{"compound": "tetragonal Be5Sb2Te4 (1 0 1) surface", "space_group": "I4_1/amd", "method": "r2SCAN+rVV10", "surface energy [J/m2]": 0.65}
{"compound": "LaScW2N6", "space_group": "C2/c", "system": "(110) surface", "method": "r2SCAN", "remark": "perhaps lowered by a distortion", "surface energy [J/m2]": 1.13}
{"compound": "monoclinic BaLaMgSbO6 (1 0 0) surface", "space_group": "Pc", "method": "r2SCAN", "surface energy [J/m2]": 1.40}
{"compound": "tetragonal ZnSeO4 (0 0 1) surface", "space_group": "I-4", "method": "r2SCAN", "surface energy [J/m2]": 0.51}
{"compound": "Pd3B2", "space_group": "Ia-3", "system": "(110) surface", "method": "r2SCAN", "surface energy [J/m2]": 1.35}
{"compound": "monoclinic RhCuGa2 (1 0 0) surface", "space_group": "P2_1", "method": "r2SCAN+rVV10", "surface energy [J/m2]": 1.39}
{"compound": "tetragonal (CO2)(SO2F2)", "space_group": "P-42_1m", "system": "(1 0 2) face", "method": "r2SCAN+rVV10", "surface energy [J/m2]": 0.10}
{"compound": "rhombohedral Zn2AuAlSe4 (10-14) surface", "space_group": "R-3m", "method": "r2SCAN", "surface energy [J/m2]": 0.38}